First-principles data

HfFe2Al [P4/mmm], Zr substituting for Hf, 25% Zr | BEEF-vdW | electronic density of states near the Fermi level (within about 0.4 eV): 1.044 states/eV per atom | degree of spin polarisation around EF: -41.80 % | total spin moment ms of the cell: 2.742 μ_B | maximum local spin moment: 0.429 μ_B
Bi₃Sn₂Au₄ (1 1 0) [C2/m, monoclinic], 7.9 Å thin film | WC | computed band gap Eg: 0.00 eV
NaCdAs [F-43m], (110) surface, 4.6 Å film | DFT-HSE06 | computed Eg^dir: 1.167 eV
ZrHfCN [P3m1, trigonal], Mo-on-Hf substitution (next to 6 C), 1 out of 8 | DFT-r2SCAN | electronic density of states near the Fermi level (within about 0.4 eV): 0.273 states/eV per atom
MoTi₂Zr [P4/mmm, tetragonal], vanadium-on-Ti substitution, 1 out of 16 | PBEsol+DMFT | highest long-lived on-site d-electron moment in the paramagnetic (PM) phase: 0.384 μ_B | largest equal-time local magnetic moment of any d shell: 1.916 μ_B
Zr2Al3 [Fdd2], (100) surface, 7.2 Å film | DFT-r2SCAN | electronic density of states near the Fermi level (within about 0.2 eV): 0.741 states/eV per atom
Zn₅Mg₃S₅Te₃ [P3m1, trigonal], Sb-on-S substitution (site 5 of 5), 1 out of 15 | r2SCAN+D3(BJ)-ATM (remark: doubtful: the moment doesn't fit the electron count, so bands are partly filled on this k-mesh) | total spin moment ms of the cell: 0.750 μ_B | maximum local spin moment: 0.186 μ_B
AlCuPtIr [F4̄3m, cubic], neutral Ir vacancy, relative to the pure elements, supercell of 32 atoms | DFT-PBEsol | defect formation enthalpy ΔHf: 0.55 eV
orthorhombic iron disilicide, W-on-Fe substitution (site 2 of 2), 1 out of 8 | vdW-DF2 | substitution energy: 1.99 eV
BiMg₂N (112̄0) [R3̄m, rhombohedral], 4.9 Å thin film | DFT-PBEsol | computed band gap Eg: 0.00 eV
PtNbSi (0 1 0) [Pnma, orthorhombic], 5.7 Å thin film | DFT (LDA) | electron work function: 4.66 eV
Cu₂Ag [Fd3̄m, cubic] | r2SCAN+SOC | electronic density of states near the Fermi level (within about 0.4 eV): 0.279 states/eV per atom
CuGe₂P₃ [Imm2, orthorhombic] | MS1 | electronic density of states near the Fermi level (within about 0.2 eV): 0.031 states/eV per atom
CoAgRb₂Cl₆ (101̄0) [P3̄m1, trigonal], 17.8 Å thin film | TM (remark: doubtful: it includes the strain energy of another functional's geometry) | surface energy γ: 0.15 J m-2
Ga₂InTeSe₂ [Cm, monoclinic] | MACE-MPA-0+D3(BJ) (machine-learned potential) | G_VRH: 17.33 GPa | modulus of elasticity (Hill average): 43.49 GPa | Hill-averaged Poisson ratio: 0.255
Ga₂CuAu₄ [Pbam, orthorhombic] | r2SCAN+SOC | electronic density of states near the Fermi level (within about 0.4 eV): 0.295 states/eV per atom
Ca₂MgAsBi [Cmc2₁, orthorhombic] | AK13 | electron effective mass m*: 0.43 m₀
NiSe2V2O10 [P-1], neutral O vacancy (site 5 of 5), 30-atom cell | DFT-r2SCAN | maximum host-atom displacement: 0.372 Å
SnGe₅Si₂ [Amm2, orthorhombic], neutral Ge vacancy (site 2 of 4), periodic cell with 32 atoms | DFT-r2SCAN | average outward breathing displacement of the defect's nearest neighbours: 0.048 Å | maximum host-atom displacement: 0.334 Å
PbRhSc₃Y₃Si [P6̄, hexagonal] | DFT-HSE06 | computed band gap Eg: 0.00 eV
Sc₅O₂ [P1̄, triclinic] | BLYP | electronic density of states near the Fermi level (within about 0.4 eV): 1.097 states/eV per atom
Ga₄PtRh [P4/mmm, tetragonal], Zn-on-Ga substitution, 1 out of 16 | DFT-PBEsol | electronic density of states near the Fermi level (within about 0.4 eV): 0.434 states/eV per atom
Pt₃Co (1 0 0) [I4/mmm, tetragonal], 5.7 Å thin film | PBEsol+DMFT | highest long-lived on-site d-electron moment in the paramagnetic (PM) phase: 1.906 μ_B | largest equal-time local magnetic moment of any d shell: 2.045 μ_B
NbTi₂Ge₂ (1 0 0) [P4/mbm, tetragonal], 6.8 Å thin film | HSEsol (remark: doubtful: it includes the strain energy of another functional's geometry) | surface energy γ: 2.71 J m-2
Mg2PtAg3O6, (010) film, about 14 Å thick ({11-20} on the underlying hexagonal axes), with Ca for the outermost Mg | DFT-HSE06 | electron work function: 4.17 eV
MnBeSe2 [P-4m2] | DFT-r2SCAN | K0: 66 GPa
Cu₂Pd₃ (1 0 1) [P4/mmm, tetragonal], 10.8 Å thin film | DFT-HSE06 | electron work function: 4.78 eV
Pt₈SrBaB₂ [P6/mmm, hexagonal] | HISS | electronic density of states near the Fermi level (within about 0.4 eV): 0.314 states/eV per atom
HgNaRb₂F₆ (1 0 0) [I4/m, tetragonal], 9.2 Å thin film | DFT-r2SCAN | surface energy γ: 0.39 J m-2
CrPt5 [P4/mmm] | DFT-PBEsol | electronic density of states near the Fermi level (within about 0.2 eV): 1.239 states/eV per atom | degree of spin polarisation around EF: 4.36 % | maximum local spin moment: 0.382 μ_B
SnZnTe2 [P63mc] | GW (G0W0@r2SCAN) | computed band gap Eg: 0.62 eV
In₂Ir₂Sr [P4/nmm, tetragonal], neutral Ir vacancy (4-fold site), relative to the pure elements, supercell of 30 atoms | SevenNet-0 (machine-learned potential) | defect formation enthalpy ΔHf: -0.46 eV